| formula | symmetry | case | theory | remark | magnetic moment per atom [μ_B/atom] |
|---|---|---|---|---|---|
| Fe3Pt2 | I4/mmm | - | PBEsol | - | 1.81 |
| NaCuVN2 | P-4m2 | - | LDA | - | 0.13 |
| BrEuI | Pnma | - | PBE+U | - | 2.33 |
| Co4MnO5 | P3m1 | - | PBE+U | - | 0.20 |
| FeGeNi2 | P4/mmm | - | PBE | not the ground state | 0.61 |
| MnTe | P63/mmc | +1% biaxial strain in the (0001) plane | AM05 | - | 0.00 |
| LaFePtGe2 | I-4m2 | +1.5% biaxial strain in the (001) plane | PBE | - | 0.48 |
| ClFeO | - | freestanding sheet | PBEsol | not the ground state | 1.29 |
| Hf2WVO8 | Cmmm | - | optB88-vdW | - | 0.25 |
| Mn2SbBr | R3m | - | rev-vdW-DF2 | - | 0.00 |
| FeO3Pb | Pm-3m | - | PW91 | - | 0.71 |
| CdMnTe2 | Cmmm | -1% biaxial strain parallel to (100) | PBEsol | - | 0.00 |
| CdCu2O6Sn3 | P4mm | -0.75% biaxial strain parallel to (001) | PBE+D3(BJ) | - | 0.02 |
| F2FeO2Sb | C2/c | +2% biaxial strain parallel to (100) | HSE06 | - | 0.00 |
| Mn9O17Sr4 | C2 | - | r2SCAN | - | 1.23 |
| AlMn5Mo3Ni3 | P3m1 | - | PBE | - | 0.04 |